Computed values

trigonal MoW3Se2S6 in P3m1, #156
functional: r2SCAN+rVV10 and r2SCAN
elastic constant C11: 238 GPa
elastic constant C12: 54.9 GPa
elastic constant C13: 10.6 GPa
elastic constant C33: 48.7 GPa
elastic constant C44: 15.8 GPa
elastic constant C14: 0.0 GPa

orthorhombic FeY3O6 in Cmc2_1, #36
functional: r2SCAN+U and HSE06
elastic constant C44: 55.5 GPa
elastic constant C55: 51.4 GPa
elastic constant C66: 49.4 GPa

Ga4AsP3 in P-43m
functional: r2SCAN meta-GGA
elastic constant C11: 136 GPa
elastic constant C12: 57.9 GPa
elastic constant C44: 69.6 GPa

orthorhombic Cd3MgTe4 in Amm2, #38
functional: r2SCAN+rVV10 and r2SCAN
elastic constant C44: 18.9 GPa
elastic constant C55: 19.0 GPa
elastic constant C66: 7.9 GPa

Ba3Fe2TeO9 in P63mc
functional: r2SCAN+U and HSE06
elastic constant C11: 212 GPa
elastic constant C12: 91.0 GPa
elastic constant C13: 61.7 GPa
elastic constant C33: 250 GPa
elastic constant C44: 44.4 GPa

orthorhombic Sb6O15S2 in Ccc2, #37
functional: r2SCAN meta-GGA
elastic constant C44: 29.0 GPa
elastic constant C55: 22.7 GPa
elastic constant C66: 33.8 GPa

monoclinic GeNb2O6 in Cc, #9
functional: r2SCAN meta-GGA
elastic constant C11: 195 GPa
elastic constant C12: 79.2 GPa
elastic constant C13: 57.4 GPa
elastic constant C22: 199 GPa
elastic constant C23: 83.4 GPa
elastic constant C33: 188 GPa

monoclinic SnZnLi2Se4 in Pc, #7
functional: r2SCAN meta-GGA
elastic constant C44: 17.3 GPa
elastic constant C55: 15.8 GPa
elastic constant C66: 13.2 GPa
elastic constant C15: -0.1 GPa
elastic constant C25: -0.1 GPa
elastic constant C35: 0.4 GPa

orthorhombic RbSbSO4F2 in Pna2_1, #33
functional: r2SCAN meta-GGA
elastic constant C44: 15.2 GPa
elastic constant C55: 8.9 GPa
elastic constant C66: 7.6 GPa

monoclinic iron(II) titanate (FeTiO3) in Cc, #9
functional: r2SCAN+U and HSE06
elastic constant C11: 329 GPa
elastic constant C12: 139 GPa
elastic constant C13: 128 GPa
elastic constant C22: 305 GPa
elastic constant C23: 114 GPa
elastic constant C33: 248 GPa

ZrTi2O6 in Cm
functional: r2SCAN meta-GGA
elastic constant C46: -5.9 GPa

Ag4HfTe4 in I-42m
functional: r2SCAN+rVV10 and r2SCAN
elastic constant C11: 58.8 GPa
elastic constant C12: 32.6 GPa
elastic constant C13: 37.0 GPa
elastic constant C33: 61.6 GPa
elastic constant C44: 12.5 GPa
elastic constant C66: 20.0 GPa

LBO (lithium triborate) in Pna2_1, #33
functional: r2SCAN meta-GGA
elastic constant C11: 114 GPa
elastic constant C12: 41.8 GPa
elastic constant C13: 75.8 GPa
elastic constant C22: 192 GPa
elastic constant C23: 74.3 GPa
elastic constant C33: 122 GPa

rhombohedral In2ScFeO6 in R3, #146
functional: r2SCAN+U and HSE06
elastic constant C11: 319 GPa
elastic constant C12: 161 GPa
elastic constant C13: 122 GPa
elastic constant C33: 247 GPa
elastic constant C44: 75.8 GPa
elastic constant C14: 9.2 GPa

orthorhombic CrAlS3 in Cmc2_1, #36
functional: r2SCAN+rVV10 and PBEsol+U
elastic constant C11: 142 GPa
elastic constant C12: 18.9 GPa
elastic constant C13: 43.1 GPa
elastic constant C22: 45.4 GPa
elastic constant C23: 13.4 GPa
elastic constant C33: 161 GPa

Ruddlesden-Popper bilayer calcium ruthenate
functional: PBEsol+U
elastic constant C44: 70.2 GPa
elastic constant C55: 59.0 GPa
elastic constant C66: 97.8 GPa
elastic constant C15: 8.1 GPa
elastic constant C25: 2.2 GPa
elastic constant C35: -2.1 GPa